Simulation summary

We ran DFT (r2SCAN) on the 11 O atoms (those within 4 Å of the defect) at an O vacancy (charge 0; the missing O was bonded to 2 Ga and 1 Zn; nearest metals Zn at 1.4 Å, Ga at 1.7 Å, Ga at 3.0 Å, Ga at 3.1 Å and Ga at 3.4 Å) in amorphous GaZnO_x (Ga/Zn = 1/1) (remark: not checked against measurements; a learned potential made the glass) and found that its mean initial-state O 1s binding-energy shift (relative to the same atoms without the defect) is -0.08 eV. We ran DFT (r2SCAN) on an O atom (bonded to 1 In and 2 Ga; 2.68 Å from the defect) at interstitial H (charge -1; as H on metal; nearest metals Ga at 1.5 Å, In at 2.3 Å, Ga at 2.3 Å, Ga at 3.5 Å and Ga at 3.5 Å) in amorphous InGaO_x (In/Ga = 1/5) (remark: not checked against measurements; a learned potential made the glass; usually not the lowest form at this charge; includes a lasting rearrangement of the glass; without the cell's charged background, about 0.2 eV higher per unit of positive charge; with the core hole its sign may differ) and found that its initial-state O 1s binding-energy shift (relative to its element's mean in the defect-free film) is -0.10 eV and its initial-state O 1s binding-energy shift (relative to the same atom without the defect) is -0.05 eV. When the reaction Hf(CH3)2Cp2* + H* → Hf(CH3)Cp2* + CH4* on Hf/N-terminated HfN(100) is calculated with harmonic transition-state theory on RPBE//rev-vdW-DF2 (remark: further bonds break past the saddle), the log10 of the backward rate constant in s⁻¹ (300 °C, per site at unit coverages) is -1.1. When an O atom (bonded to 3 Ga; 2.43 Å from the defect) at interstitial H (charge -1; as H on metal; nearest metals Ga at 1.6 Å, Ga at 1.6 Å, Ga at 2.5 Å, Ga at 3.1 Å and Ga at 3.3 Å) in amorphous In-Ga-Zn-O (In:Ga:Zn = 1:4:1) is calculated with HSE06 on r2SCAN geometries (remark: such values missed their lab check; a learned potential made the glass; usually not the lowest form at this charge; includes a lasting rearrangement of the glass), the quadrupole coupling C_Q of ¹⁷O is -2.94 MHz. When the reaction RuCl2(CO)3* + O* → RuCl2(CO)2* + CO2* on Ru(0001) precovered with 10.1 O per nm² (1.59 nm² cell) is calculated with optB88-vdW//rev-vdW-DF2 (remark: the same calculation in rev-vdW-DF2 missed its lab check on clean surfaces' barriers; the barrier may be too high, as the path starts above the reactants' lowest state; the barrier may be too low, as DFT didn't follow the whole path; a lower path may have been missed; DFT didn't follow the whole path), the activation barrier from the separately adsorbed reactants is 2.11 eV. When AlN in the flat-layer P6_3/mmc-type hexagonal structure (planarity imposed), with Zn on 8.33% and Ti on 8.33% of cation sites (clamped to the wurtzite phase's (0001) plane at 0% biaxial strain, one quasi-random Al40Zn4Ti4N48 cell) is calculated with DFT (r2SCAN) (remark: not checked against measurements), the energy relative to the wurtzite film is 361.3 meV per formula unit. We ran a mean-field microkinetic model on RPBE//rev-vdW-DF2 (worse than guessing on published processes) on thermal atomic layer deposition of CoSi2 from CoH(PF3)4 followed by SiH3CH3 on the mixed Co/Si-terminated CoSi2(110) surface (doses: 10 Pa for 2 s then 100 Pa for 10 s, with 5 s purges) (remark: this model missed its lab check; growth from the precursor alone may be false; some by-products' volatility is assumed; saturation is unsure, as dense layers rebuild the surface; no growth of CoSi2, with solid C favoured; that may be false, as this functional puts deposition too far uphill) and found that its net Co growth per cycle (200 °C) is 0.00 atoms/nm², its net Si growth per cycle (200 °C) is 0.00 atoms/nm², its net Co growth per cycle (300 °C) is 0.00 atoms/nm², its net Si growth per cycle (300 °C) is 0.00 atoms/nm², its net Co growth per cycle (400 °C) is 0.00 atoms/nm² and its net Si growth per cycle (400 °C) is 0.00 atoms/nm². We ran PBE0-D3(BJ) on r2SCAN+rVV10 geometries on the reaction Si-O + H2 → Si-H + H-O of one molecule with one Si-O bond in amorphous La2Si2O7 (at one 1.63 Å bond picked for a low transition state, with the attacked Si bonded to 4 O, and the leaving O to 1 Si and 2 La at angles of 99° and 124° to the bond) (remark: barely checked against measurements; a learned potential made the glass; other bonds change too; probably about 0.2 eV too low, to judge by coupled cluster on molecules; the search is unsure in glasses with a metal; the highest of 2 saddles; includes a lasting rearrangement of the glass; a higher saddle may lie on the way) and found that its transition-state energy (relative to the free gas and the empty glass) is 1.58 eV. We ran DFT-PBEsol on polar orthorhombic (Pca21) HfO2 with Sc on 6.25% of the cation sites and compensating vacancies on 1.56% of the O sites ((111) film at -2% biaxial strain, one quasi-random Hf30Sc2O63 cell, uniform polarization reversal with oxygen crossing the cation planes, through Pbcm) (remark: not checked against measurements) and found that its switching barrier is 147.7 meV per formula unit, its energy of the reversed state relative to the start, with the dopants left in place is 7.6 meV per formula unit and its spontaneous polarization (half the charge switched along c) is 66.2 μC/cm². When the etch step (*GeH)(*Si)2Si(OH) + HF(g) + HF(g) → (*GeH)(*Si)2SiF + HF(g) + H2O(g) (HF replacing OH, with a second HF as the proton's relay) on OH/H-terminated Si0.5Ge0.5(100) (OH on Si and H on Ge in each dimer, alternating sides of the row) (at the Si that starts bonded to O at 1.66, Si at 2.35, Si at 2.36 and Ge at 2.47 Å, whose 1.66 Å bond breaks, 1.22 nm² cell) is calculated with r2SCAN+rVV10 (remark: one random arrangement of the alloy), the length of the new Si-F bond in the product is 1.62 Å. When nickel incorporated on the magnesium sublattice (Ni_Mg) in magnesium oxide (neutral, 2 unpaired electrons) is calculated with PBEsol (partly with r2SCAN force constants) + T-matrix (remark: not checked against measurements; leaves out scattering by the defect's spin or reorientation), the lowest resonant phonon-scattering frequency (sharp or broad, from the scattering phase shifts) is 6.3 THz. We ran DFT (r2SCAN) on a Zn atom (bonded to 5 O; 2.54 Å from the defect) at interstitial H (charge +1; as a hydroxyl; nearest metals Zn at 2.5 Å, Zn at 2.5 Å, Zn at 2.5 Å, In at 2.7 Å and In at 2.8 Å) in amorphous InZnO_x (In/Zn = 1/1) (remark: not checked against measurements; a learned potential made the glass; includes a lasting rearrangement of the glass; without the cell's charged background, about 0.2 eV higher per unit of positive charge; with the core hole its sign may differ) and found that its initial-state Zn 1s binding-energy shift (relative to its element's mean in the defect-free film) is -0.05 eV and its initial-state Zn 1s binding-energy shift (relative to the same atom without the defect) is 0.15 eV. When antipolar orthorhombic (Pbca) Hf0.5Zr0.5O2 with Cr on 12.5% of the cation sites and compensating vacancies on 3.12% of the O sites (stress-free, one quasi-random Hf14Zr14Cr4O62 cell) is calculated with r2SCAN+rVV10, the volume per cation site is 32.68 Å³ and the net spin moment of the cell (from a start with parallel spins) is 12 μB. When reacted F2 (split into 2 × F (on La)) on (0001)-oriented hexagonal La2O3 with a hydroxylated surface carrying 10.0 OH sites per nm² (coverage 0.83 per nm²) is calculated with r2SCAN on r2SCAN+rVV10 geometries (remark: one of several forms of this termination; the surface is metastable, as it has a lower form; other products may be lower), the shift of the vacuum level by the adsorbate (relative to the adsorbate-free surface) is 1.00 eV. We ran r2SCAN on HSE06 geometries on Au on Zr's site in monoclinic ZrO2 in P21/c (charge +2, spin 1/2, about C1 symmetry, nucleus: O with 1 Au at 2.07 Å and 3 Zr at 2.25 to 2.61 Å, 2.56 Å from the atom with the most spin) and found that its quadrupole coupling eQVzz/h of ¹⁷O is -7.88 MHz and its net spin on the atom (in its Voronoi cell) is 0.068 electrons. We ran rev-vdW-DF2 on the reaction Rh(CH2CHCHCH)(Cp)* → Rh(Cp)* + CH2CHCHCH* on Rh(100) (remark: this method missed its lab check; an adsorbate's ring lies on the surface, and has nearly left its metal; the barrier may be too low, as DFT didn't follow the whole path) and found that its activation barrier from the adsorbed reactant is 0.93 eV. When oxygen vacancy defect in an amorphous Ta2O5 capacitor with top and bottom TiN(001) electrodes and 5.2 more oxygen atoms per nm² (6.8 Å from the electrode's outer plane at interface 2, in the amorphous Ta2O5, at a site bonded to 2 Ta, 8.6×10¹³ per cm²) is calculated with hybrid DFT (HSE06) (remark: one site in one model; includes a wider rearrangement of the stack; a lone defect's would differ; not checked against measurements), the formation energy at the electrode's Fermi level (against O2 molecules) is 3.17 eV, the scavenging energy to move this site's O into the electrode (negative if favourable) (on an inner site of the electrode's N, which is pushed towards the interface or into it) is 3.40 eV, the scavenging energy to move this site's O into the electrode (negative if favourable) (in a vacancy of N that the electrode already has) is -1.10 eV and the energy to move this site's O to the nearer interface (negative if favourable) is 0.43 eV. When an extra V atom in amorphous W4N (relaxed from the largest voids, mean over sites) is calculated with RPBE on r2SCAN geometries (remark: not checked against measurements; a learned potential made the glass), the solution energy (against bulk V) is 0.11 eV. We ran DD-r2SCAN on the nitrogen-vacancy pair (N_O–V_O) in monoclinic hafnium oxide (on the O site with 3 Hf neighbours at a mean 2.08 Å and the O site with 3 Hf neighbours at a mean 2.08 Å, net spin 0 μB at charge +3 and 1 μB at charge +2, in a metastable form at charge +2) (remark: one charge is never the lowest (negative U); such barriers missed their lab check, and real ones can be far lower) and found that its Marcus capture barrier (electron capture at charge +3) is 0.27 eV. We ran hybrid DFT (HSE06) on strontium incorporated on the gallium sublattice (Sr_Ga) in gallium nitride (charge 0, spin 1/2, about Cs symmetry, nucleus: Sr with 5 N at 2.31 to 3.05 Å, part of the defect, 2.32 Å from the atom with the most spin) and found that its quadrupole coupling eQVzz/h of ⁸⁷Sr is 54.9 MHz, its field-gradient asymmetry η is 0.13, its net spin on the atom (in its Voronoi cell) is 0.047 electrons, its net s spin on the atom (in its PAW sphere) is 0.001 electrons, its net p spin on the atom (in its PAW sphere) is 0.024 electrons and its net d spin on the atom (in its PAW sphere) is 0.041 electrons. When a bilayer of GaSe-type Ga2SSe (Se-Ga-Ga-S from the bottom) on GaSe in AbbA BccB stacking (sites lettered from the bottom, anions in capitals, strained to a common lattice) is calculated with HSE06 on r2SCAN+rVV10 geometries (remark: not checked against measurements), the valence band maximum relative to the vacuum above (at 0.17 of the way from Γ to K) is -6.279 eV, the share of the valence band maximum on layer 1 from the bottom is 48 %, the share of the valence band maximum on layer 2 from the bottom is 52 %, the conduction band minimum relative to the vacuum above (at Γ) is -3.705 eV, the share of the conduction band minimum on layer 1 from the bottom is 22 % and the share of the conduction band minimum on layer 2 from the bottom is 78 %. When the band of the Si-O stretch of OH bonded to Si (mixed with the bend of OH bonded to Si; motion of the slab's own bonds; 6 modes per cell) at the reacting site before the step O-SiMe3* + Si2Cl6 → O-Si(SiCl3)Cl2* + SiMe3Cl (earlier: SiMe3(NMe2) binds at O-H and loses NMe2 as HNMe2; SiCl3 = trichlorosilyl) on α-cristobalite SiO2(101) surface with 4.9 single silanol groups per nm² (1.6 nm² cell) is calculated with rev-vdW-DF2 (remark: such values missed their lab check in r2SCAN+rVV10), the harmonic wavenumber (intensity-weighted mean) is 893 cm-1. We ran DFT (r2SCAN) on zinc incorporated on the yttrium sublattice (Zn_Y) in bixbyite yttrium oxide (on the Y site with 6 O neighbours at a mean 2.28 Å, net spin 0 μB at charge -1 and 1 μB at charge -2) (remark: it has rearranged away from the named sites; one charge is never the lowest (negative U); one vibration describes it poorly; one charge would lose its carrier to a band; the host also self-traps holes; such values missed their lab check) and found that its emission width at 0 K (hole capture at charge -2) is 0.48 eV. We ran ωB97M-V//ωB97X-D3(BJ) on the gas-phase ion-pair formation e⁻ + MoO2(NH2)(iPr-amd) → MoO2(iPr-amd)⁺ + NH2⁻ + e⁻ (iPr-amd: N,N'-diisopropylacetamidinato) (remark: not checked against measurements) and found that its thermochemical threshold energy at 0 K is 9.19 eV. We ran hybrid DFT (HSE06) on a Si vacancy near the Si3N4/Si(111) interface (1.7 Å into the Si from interface 1, at a site bonded to 4 Si) (remark: one site in one model) and found that its net spin moment (charge state -2) is 0.00 μB and its shortest distance across the vacancy, Si-Si (charge state -2) is 2.52 Å. When Os on C's site in C in Fd-3m (charge +1, spin 1/2, about D2d symmetry, nucleus: C with 4 C at 1.53 to 1.55 Å, 3.93 Å from the atom with the most spin, mean of 4 alike) is calculated with r2SCAN on HSE06 geometries (remark: another electronic state than HSE06's), the net spin on the atom (in its Voronoi cell) is -0.001 electrons. We ran r2SCAN+rVV10 on a 4-atom Sn cluster on monolayer MoTe2 (lowest form found, unreacted with the surface) (remark: this method missed its lab check) and found that its binding energy per atom against isolated adatoms (positive if bound) is 1.33 eV, its energy to detach one atom as an isolated adatom is 1.86 eV, its binding energy per atom against free atoms (positive if bound) is 2.53 eV and its energy to split into adsorbed clusters of 2 and 2 atoms is 2.18 eV. When a Ga atom (bonded to 4 O; 3.91 Å from the defect) at interstitial H (charge +1; as a hydroxyl; nearest metals Ga at 2.3 Å, Ga at 2.5 Å, Ga at 2.5 Å, Ga at 2.9 Å and Zn at 3.0 Å) in amorphous In-Ga-Zn-O (In:Ga:Zn = 2:3:1) is calculated with HSE06 on r2SCAN geometries (remark: such values missed their lab check; a learned potential made the glass; includes a lasting rearrangement of the glass), the quadrupole coupling C_Q of ⁷¹Ga is -17.2 MHz. We ran hybrid DFT (HSE06) on Er on Pb's site in orthorhombic perovskite PbZrO3 in Pbam (on the 4h site with 8 O neighbours at a mean 2.73 Å) (remark: the host's gap is unsure; the carriers may be the host's own; this method missed its lab check; 4f levels left out) and found that its transition level above valence band (+1/-1) is 3.57 eV and its transition level below conduction band (+1/-1) is 0.35 eV. We ran r2SCAN with semicore states on an O atom (bonded to 2 In and 2 Zn at 1.90 to 2.32 Å) in amorphous InZnO_x (In/Zn = 1/2) (defect-free, quenched sample 7) (remark: such values missed their lab check; a learned potential made the glass) and found that its quadrupole coupling C_Q of ¹⁷O is -3.47 MHz. We ran DFT (r2SCAN) on an In atom (bonded to 4 O; to 5 O without the defect; 2.60 Å from the defect) at an O vacancy (charge +2; the missing O was bonded to 1 In and 3 Zn; nearest metals Zn at 2.2 Å, Zn at 2.2 Å, In at 2.6 Å, Zn at 2.6 Å and Zn at 3.5 Å) in amorphous InZnO_x (In/Zn = 1/3) (remark: not checked against measurements; a learned potential made the glass; without the cell's charged background, about 0.2 eV higher per unit of positive charge; with the core hole its sign may differ) and found that its initial-state In 1s binding-energy shift (relative to its element's mean in the defect-free film) is 0.51 eV and its initial-state In 1s binding-energy shift (relative to the same atom without the defect) is 0.33 eV. We ran optB88-vdW on rev-vdW-DF2 geometries on an ordered monolayer of the amine C10H6F17N (R-NH2 → RNH2*, R = 1H,1H,2H,2H-perfluorodecyl) on unfunctionalized NiAl(110) (remark: this kind of calculation missed its lab check) and found that its packing density with the lowest energy per molecule (out of 2.47, 2.89 and 3.46) is 2.89 molecules/nm².